Simulation summary

Crystal  Space group  Case  experimental value  Functional  Remark  ε(0)
ZrO2  P4_2/nmc  -  static permittivity = 26 (tetragonal, ceramic, 298 K, at 100 kHz)  LDA  -  39
rock-salt RbBr  -  -  static permittivity = 5 (at 2 MHz)  PBE  -  6
InBN2  P3m1  -  -  LDA  doubtful  22
HfO2  P42/nmc  -  HfO2 (phase not stated): static permittivity = 25 (gate dielectric)  PBEsol  doubtful: two programs disagree under PBEsol  82
chalcopyrite MgSiSb2  -  -  -  PBEsol  doubtful  15
SnGeSi4N8  Pm  -  -  PBEsol  -  10
InP  -  -  static permittivity = 12.6 (zincblende, 300 K)  PBEsol  doubtful  15
CaCO3  Ama2  at 10 GPa  CaCO3 (phase not stated) at ambient pressure: static permittivity = 8.69 (298 K, component eps22, at 94 GHz)  PBE  -  8